Computed values

At the Meep, on r2SCAN level, the Mg-Ag-Sn compound MgAg2Sn (space group Fm-3m) shows a wire-grid extinction ratio (ER) at λ = 248 nm of 10.3 dB and a transmission of the wire grid at 248 nm of 41 %. At the Meep, on r2SCAN+U with the gap of HSE06 level, sodium iron oxide (Na17Fe5O16) (space group Cm) (gap: HSE06, wavelength: 248, period: 100, width: 30, height: 150) shows a wire-grid extinction ratio (ER) at λ = 248 nm of 8.9 dB and a transmission of the wire grid at 248 nm of 70 %. According to Meep, on PBEsol, lanthanum zirconium nitride (La4ZrN5) (space group I4) (gap: HSE06, wavelength: 248, period: 100, width: 30, height: 150) has a wire-grid extinction ratio (ER) at λ = 248 nm of 40.3 dB and a transmission of the wire grid at 248 nm of 43 %. According to Meep, on r2SCAN, AgHgAsO4 (space group Fdd2) (gap: own, wavelength: 248, period: 100, width: 30, height: 150) has a wire-grid extinction ratio (ER) at λ = 248 nm of 10.3 dB and a transmission of the wire grid at 248 nm of 63 %. At the Meep, on r2SCAN level, the V-Os compound VOs (space group Pm-3m) shows a wire-grid extinction ratio (ER) at λ = 248 nm of 30.9 dB and a transmission of the wire grid at 248 nm of 61 %. According to Meep, on r2SCAN+rVV10, the Pr-Cu-Sn compound PrCu2Sn2 (space group I4/mmm) has a wire-grid extinction ratio (ER) at λ = 248 nm of 27.8 dB and a transmission of the wire grid at 248 nm of 49 %. At the Meep, on r2SCAN+rVV10 with the gap of HSE06 level, cubic germanium monotelluride (space group Fm-3m) shows a wire-grid extinction ratio (ER) at λ = 248 nm of 14.0 dB and a transmission of the wire grid at 248 nm of 49 %. According to Meep, on r2SCAN, CaAuP (space group P63/mmc) has a wire-grid extinction ratio (ER) at λ = 248 nm of 29.4 dB and a transmission of the wire grid at 248 nm of 44 %. According to Meep, on r2SCAN with the gap of HSE06, Tb2(CN2)NBr (space group Cmmm) has a wire-grid extinction ratio (ER) at λ = 248 nm of 13.8 dB and a transmission of the wire grid at 248 nm of 57 %. According to Meep, on r2SCAN, MgPd2In (space group Fm-3m) has a wire-grid extinction ratio (ER) at λ = 248 nm of 19.2 dB and a transmission of the wire grid at 248 nm of 42 %. According to Meep, on r2SCAN, hcp Y (space group P63/mmc) has a wire-grid extinction ratio (ER) at λ = 248 nm of 14.2 dB and a transmission of the wire grid at 248 nm of 39 %. According to Meep, on r2SCAN, MnSn3 (space group P-1) has a wire-grid extinction ratio (ER) at λ = 248 nm of 22.5 dB and a transmission of the wire grid at 248 nm of 55 %. At the Meep, on r2SCAN level, zirconium chromium silicide (ZrCr6Si6) (space group P6/mmm) shows a wire-grid extinction ratio (ER) at λ = 248 nm of 37.8 dB and a transmission of the wire grid at 248 nm of 43 %. According to Meep, on r2SCAN, the Rb-Au-Pb compound RbAu4Pb4 (space group P42/nmc) has a wire-grid extinction ratio (ER) at λ = 248 nm of 14.8 dB and a transmission of the wire grid at 248 nm of 41 %. At the Meep, on r2SCAN+rVV10 with the gap of HSE06 level, Ba5Bi3O (space group I4/mcm) shows a wire-grid extinction ratio (ER) at λ = 248 nm of 22.3 dB and a transmission of the wire grid at 248 nm of 43 %. At the Meep, on r2SCAN level, the Pb-Bi compound Pb3Bi (space group Pm-3m) shows a wire-grid extinction ratio (ER) at λ = 248 nm of 18.2 dB and a transmission of the wire grid at 248 nm of 60 %. At the Meep, on r2SCAN level, scandium vanadium oxide (Sc6VO12) (space group R-3) shows a wire-grid extinction ratio (ER) at λ = 248 nm of 5.3 dB and a transmission of the wire grid at 248 nm of 83 %. According to Meep, on r2SCAN+rVV10 with the gap of HSE06, lead gallium oxide (PbGa2O4) (space group Ama2) has a wire-grid extinction ratio (ER) at λ = 248 nm of 6.5 dB and a transmission of the wire grid at 248 nm of 79 %. According to Meep, on r2SCAN, Hf4ON (space group P21/c) has a wire-grid extinction ratio (ER) at λ = 248 nm of 29.2 dB and a transmission of the wire grid at 248 nm of 44 %. According to Meep, on r2SCAN, NiAs-type platinum monobismuthide (space group P63/mmc) has a wire-grid extinction ratio (ER) at λ = 248 nm of 23.6 dB and a transmission of the wire grid at 248 nm of 46 %. At the Meep, on r2SCAN+U with the gap of HSE06 level, chromium(III) tantalate (space group I41md) shows a wire-grid extinction ratio (ER) at λ = 248 nm of 9.1 dB and a transmission of the wire grid at 248 nm of 72 %. At the Meep, on r2SCAN with the gap of HSE06 level, scandium chromium oxide (Sc3CrO6) (space group R-3) shows a wire-grid extinction ratio (ER) at λ = 248 nm of 0.4 dB and a transmission of the wire grid at 248 nm of 99 %. According to Meep, on r2SCAN, LaAg2Al3 (space group P6/mmm) has a wire-grid extinction ratio (ER) at λ = 248 nm of 22.6 dB and a transmission of the wire grid at 248 nm of 49 %. At the Meep, on r2SCAN level, Zr6CN3 (space group R3) (gap: HSE06, wavelength: 248, period: 100, width: 30, height: 300) (remark: a lower bound) shows a wire-grid extinction ratio (ER) at λ = 248 nm of 62.8 dB.